Simulation summary

| Formula | Space group | Case | Theory | Remark | Result | experiment |
|---|---|---|---|---|---|---|
| BiSCl | P3m1 | - | rev-vdW-DF2 | - | calculated band gap 1.55 eV | BiSCl (SbSI type, Pnma): band gap 1.89 eV |
| trigonal GaSiCN | P3m1 | - | HSE06+BSE | - | refractive index at 589 nm with excitons 2.594 | - |
| tetragonal AgBS2 | I-42d | biaxial ε_∥ = -3%, (001) plane | DFT-r2SCAN | - | lattice constant a 5.327 Å; lattice constant c 8.926 Å; density 4.794 g/cm³; mean distance to the nearest neighbour 2.081 Å; shortest distance from B to its first shell of neighbours 1.942 Å; longest distance from B to its first shell of neighbours 1.942 Å | - |
| monoclinic SrMgAg2Si2 (strontium magnesium silver silicide) | C2/m | - | DFT-PBEsol | - | lattice constant a 7.568 Å; lattice constant b 4.371 Å; lattice constant c 7.306 Å; density 5.274 g/cm³; mean distance to the nearest neighbour 2.708 Å; mean distance from Ag to its 7 nearest neighbours 2.717 Å | - |
| orthorhombic NbTaAs2O10 | Amm2 | - | HISS | - | transverse speed of sound in a polycrystal 2.989 km/s; elastic Debye temperature 409.4 K | - |
| rhombohedral Sc2GeS | R-3m | - | PET-OMAD-S (machine-learned potential) | - | energy of formation -1.44 eV per atom | - |
| hexagonal PdRuGe (palladium ruthenium germanide) | P6_3/mmc | - | HISS | - | volume 13.9 Å³ per atom | - |
| rhombohedral CaAl2TiO6 (calcium aluminum titanium oxide) | R3 | - | MACE-MPA-0 (machine-learned potential) | without LO-TO splitting | top optical phonon 725 cm⁻¹ | - |
| trigonal Cd3Zn3SeTe5 | P3m1 | - | PET-MAD-S 1.6 (machine-learned potential) | - | volume 30.8 Å³ per atom | - |
| beta-gallium(II) sulfide | P6_3/mmc | [0001] axis strained uniaxially by +2.25% | r²SCAN+D3(BJ) | without LO-TO splitting | top optical phonon 369 cm⁻¹ | unstrained GaS (β, P63/mmc): highest zone-centre phonon 360.7 cm⁻¹ (293 K, A1g, Raman-active modes, Raman scattering) |
| tetragonal Ti2TaNbGe2 (titanium tantalum niobium germanide) | P-4m2 | - | MS1 | - | volume 16.9 Å³ per atom | - |
| cubic intermetallic Pt3Cd | Pm-3m | +1.6% equibiaxial strain in (001), other strain components zero | GAM | - | lowest optical phonon at the zone centre (negative if imaginary) 112.5 cm⁻¹ | - |